First-principles data

a 3-layer stack of InSe in AbbA BccB CaaC stacking (sites lettered from the bottom, anions in capitals, doped by two symmetric gates, carriers at 300 K, atoms held fixed, steps are vacuum above minus below, each extrapolated to the plane midway between the outermost atoms) was studied in LDA (remark: the same calculation in r2SCAN+rVV10 missed its lab check), where its electrostatic potential step with 3×10¹³ holes per cm² equals -23.0 mV, its electrostatic potential step with 1×10¹³ holes per cm² equals -24.7 mV, its electrostatic potential step with 0.3×10¹³ holes per cm² equals -25.5 mV, its electrostatic potential step with no carriers equals -25.8 mV, its electrostatic potential step with 0.3×10¹³ electrons per cm² equals -28.2 mV and its electrostatic potential step with 1×10¹³ electrons per cm² equals -32.3 mV.

Within r²SCAN with HSE06 band edges + a polaron self-interaction correction, Mg replacing Hf in zircon-type hafnium(IV) silicate (remark: a charge may not be stable; such peaks were too low in GaN) is found to have an emission peak if radiative (electron capture at charge -1) of 4.45 eV.

A surface O atom (bonded to H and Hf, and to Sn of the adsorbate; donating an H bond to O; 1.7 Å below the adsorbate-free surface's top heavy atom; one of 2 alike) beside reacted Sn(NMe2)4 (turned into C8H25N4Sn (with H from the slab, on Hf and O)) on amorphous HfO₂ bearing 6.7 OH groups per square nanometer (0.84 nm⁻² coverage) was studied in PBEsol ΔSCF on r²SCAN+rVV10 geometries (remark: its lab check passed, but had no case like this; one small patch, and a learned potential made the glass; other products may be lower), where its core-level O 1s binding energy (from the vacuum level of the adsorbate-free surface, calibrated to one measured line) equals 536.13 eV and its core-level O 1s binding-energy shift (relative to the substrate's own line) equals 1.62 eV.

the gas-phase dissociative electron attachment e⁻ + TeO2Br2 → TeOBr2 + O⁻ was studied in B2GP-PLYP-D3(BJ)//ωB97X-D3(BJ) (remark: not checked against measurements), where its thermochemical threshold energy at 0 K equals 0.61 eV.

Al,Sc-codoped m-HfO₂ (P21/c), 6.25% Al and 6.25% Sc per cation site, compensating V_O on 3.12% of O sites (stress-free, Hf₂₈Al₂Sc₂O₆₂ SQS supercell, one configuration) was studied in r²SCAN+rVV10 (remark: not checked against measurements), where its shortest edge of the pseudocubic cell equals 5.102 Å, its middle edge of the pseudocubic cell equals 5.138 Å and its longest edge of the pseudocubic cell equals 5.244 Å.

loss of a C atom from CNH₂* to the Hf/N-terminated HfN(100) surface, leaving NH₂* + C* was studied in rev-vdW-DF2 (remark: the program warned about an electronic state), where its C-N distance in the transition state (breaking bond) equals 2.10 Å, its magnitude of the transition state's imaginary frequency (rigid slab) equals 336 cm-1, its net Bader charge on the adsorbate in the transition state equals -0.72 e and its zero-point correction to the forward barrier equals -0.08 eV.

Within CCSD(T)//ωB97X-D3(BJ), the gas-phase proton-transfer reaction RhH(CO)₄ + HI → RhI(CO)₄ + H₂ (remark: the same calculation in ωB97M-V missed its lab check on transition metals' reaction enthalpies) is found to have a reaction enthalpy at 298 K of -41.3 kJ/mol.

The etch step (*O)3SiF + CF2(g) → (*O)2SiF-CF2-*O (CF2 inserting into the Si-O back bond) on α-cristobalite SiO₂(101) surface with a coverage of 4.9 F/nm² (cell area 1.63 nm²) was studied in r²SCAN+rVV10 (remark: this method missed its lab check on barriers), where its activation barrier (from the adsorbed state) equals 0.52 eV, its transition-state energy (relative to the separated reactants) equals 0.27 eV, its reverse barrier equals 1.01 eV and its overall barrier (largest rise from any state to a later one) equals 0.52 eV.

the bcc molybdenum (110) junction with an approximately 10 Å thick melt-quenched MoO₂ film at the interface (3-sample average of small cells, stacking order bottom to top, parallel close-packed rows) was studied in r²SCAN + Landauer transport (remark: this method missed its lab check on sharp joins of pure metals; a learned potential made the glass; the film has reacted with the leads), where its specific resistance equals 17.8 fΩ m².

Within rev-vdW-DF2, CCH₂OH* → CH₂C* + OH* on Co(0001) (remark: this method missed its lab check) is found to have an activation barrier from the adsorbed reactant of 0.65 eV.

Within ωB97X-D3(BJ), the product complex of the gas-phase ligand exchange Ta(CH3)3Cl2 + BH3 → TaH(CH3)2Cl2 + BH2CH3 (singlet) is found to have a Ta-C distance (bond that the reaction breaks) of 3.83 Å, a Ta-C Mayer bond order (bond that the reaction breaks) of 0.00, a B-H distance (bond that the reaction breaks) of 1.27 Å, a B-H Mayer bond order (bond that the reaction breaks) of 0.57, a Ta-H distance (bond that the reaction forms) of 2.00 Å and a Ta-H Mayer bond order (bond that the reaction forms) of 0.35.

Within ωB97M-V//ωB97X-D3(BJ), the gas-phase dissociation tBuBr⁺ (in loosely held pieces) → CH3CBrCH3⁺ + CH3 (parent molecule: tert-butyl bromide) (remark: not checked against measurements) is found to have a dissociation energy at 0 K of 1.47 eV.